| crystal | system | theory | remark | Arrhenius activation energy of the reaction from the adsorbed state at 250 °C [eV] | log10 of the rate constant from the adsorbed state in s⁻¹ at 250 °C | log10(k$_{rev}$/s⁻¹) at 250 °C | log10 of the probability of reaction per gas-surface collision at 250 °C |
|---|---|---|---|---|---|---|---|
| a-SiO$_{2}$ (4.1 OH/nm²) | reaction butanal → C4H8O* (in which the surface's O-Si bond parts), 1.45 nm² supercell, gas pressure 10 Pa | transition-state theory on optB88-vdW//r2SCAN+rVV10 | r2SCAN+rVV10 missed its lab check on sticking probabilities; one patch of a glass that a learned potential made; the slab has a lower form; with estimated vibrations | 1.99 | -7.1 | -7.3 | -13.0 |